optB86b-vdW predicts that the (100) surface of RuCrO4 (Cmmm) (12.6 Å film) (remark: doubtful: it includes the strain energy of another functional's geometry) has a surface formation energy of 1.65 J/m2.
HSE06 gives a Sc3Sb2S(11-20) slab (#164) (5.9 Å thick) (remark: doubtful: it includes the strain energy of another functional's geometry) a surface formation energy of 1.04 J/m2.
BEEF-vdW predicts that a MgAu2Bi(110) slab (#123) (4.8 Å thick) (remark: doubtful: it includes the strain energy of another functional's geometry) has a surface formation energy of 0.61 J/m2.
r2SCAN+D3(BJ)-ATM gives a Ti4In3(10-11) slab (#176) (7.8 Å thick) (remark: doubtful: it includes the strain energy of another functional's geometry) a surface formation energy of 1.78 J/m2.
PET-MAD-S 1.6 (machine-learned potential) predicts that a Ti3AgS6(11-20) slab (#148) (8.8 Å thick) has a surface formation energy of 0.52 J/m2.
EAM (force field) predicts that a Co5Cu2(100) slab (#71) (3.7 Å thick) has a surface formation energy of 2.16 J/m2.
rigid-ion Morse (force field) predicts that a Li2ZrO3(010) slab (#65) (9.5 Å thick) has a surface formation energy of 0.73 J/m2.
PET-OMAD-S (machine-learned potential) gives the (100) surface of Ag2Cu3 (P4/mmm) (6.9 Å film) a surface formation energy of 1.53 J/m2.
PBEsol predicts that the (010) surface of Pb6S2SeTe3 (C2/m) (6.6 Å film) has a surface formation energy of 0.55 J/m2.
r2SCAN gives a SrIrZn2(10-10) slab (#194) (11.2 Å thick) a surface formation energy of 1.09 J/m2.
revTPSS predicts that a wurtzite AlP(11-20) slab (11.6 Å thick) (remark: doubtful: it includes the strain energy of another functional's geometry) has a surface formation energy of 0.84 J/m2.
PBEsol gives a ScAlGe(100) slab (#12) (4.1 Å thick) a surface formation energy of 1.22 J/m2.
MS-PBEl predicts that a MgWRh2(110) slab (#123) (10.1 Å thick) (remark: doubtful: it includes the strain energy of another functional's geometry) has a surface formation energy of 2.11 J/m2.
MS-PBEl predicts that a TiCoAl(010) slab (#63) (10.4 Å thick) (remark: doubtful: it includes the strain energy of another functional's geometry) has a surface formation energy of 1.63 J/m2.
PET-OMAD-S (machine-learned potential) predicts that a Ta4W5(10-10) slab (#164) (3.9 Å thick) has a surface formation energy of 3.34 J/m2.
vdW-DF-C09 gives an Ir3Co(100) slab (#44) (8.1 Å thick) (remark: doubtful: it includes the strain energy of another functional's geometry) a surface formation energy of 3.96 J/m2.
r2SCAN predicts that the (10-10) surface of Ti3Mo3Al2 (R32) (10.2 Å film) has a surface formation energy of 2.32 J/m2.
MACE-MPA-0 (machine-learned potential) gives a FeNi6(10-11) slab (#148) (8.2 Å thick) a surface formation energy of 2.69 J/m2.
HISS gives the (11-20) surface of Sr2CuGa (R3m) (4.3 Å film) (remark: doubtful: it includes the strain energy of another functional's geometry) a surface formation energy of 0.61 J/m2.
r2SCAN+SOC predicts that the (001) surface of LuSn2 (Cmcm) (6.4 Å film) has a surface formation energy of 1.03 J/m2.
PBEsol predicts that the (001) surface of Mg5Pd6Sn (P2/m) (6.6 Å film) has a surface formation energy of 1.28 J/m2.
HSE06 gives the (110) surface of TiAuZn2 (F-43m) (8.8 Å film) (remark: doubtful: it includes the strain energy of another functional's geometry) a surface formation energy of 1.30 J/m2.
HSE06 predicts that an Ag4Al3(100) slab (#12) (11.0 Å thick) (remark: doubtful: it includes the strain energy of another functional's geometry) has a surface formation energy of 1.02 J/m2.
r2SCAN predicts that the (110) surface of CaRhN (P4/mmm) (7.5 Å film) has a surface formation energy of 0.85 J/m2.
SevenNet-0 (machine-learned potential) predicts that the (110) surface of Nb2WMo (Fm-3m) (6.8 Å film) has a surface formation energy of 2.91 J/m2.
PBEsol gives an ordered Mg0.5Hg0.5S(010) slab (#26) (7.0 Å thick) a surface formation energy of 0.23 J/m2.
LDA gives a GaAlNP(110) slab (#26) (15.2 Å thick) (remark: doubtful: it includes the strain energy of another functional's geometry) a surface formation energy of 0.85 J/m2.
MS0 gives a Mg3IrAu2(110) slab (#123) (11.0 Å thick) (remark: doubtful: it includes the strain energy of another functional's geometry) a surface formation energy of 1.37 J/m2.
r2SCAN gives a PdZn8(100) slab (#139) (8.1 Å thick) a surface formation energy of 1.04 J/m2.
PET-OMat-S (machine-learned potential) predicts that the (110) surface of HfIrCoAl (F-43m) (6.5 Å film) has a surface formation energy of 1.84 J/m2.
PET-MAD-S 1.6 (machine-learned potential) predicts that an In2ZrCl6(001) slab (#12) (17.2 Å thick) (remark: doubtful) has a surface formation energy of 0.02 J/m2.
LDA predicts that a Ba6Au2Al(100) slab (#69) (8.5 Å thick) (remark: doubtful: it includes the strain energy of another functional's geometry) has a surface formation energy of 0.65 J/m2.